We ran r²SCAN on tetragonal MgAl₂Te₄ (#82) and found that its bulk modulus K is 30 GPa.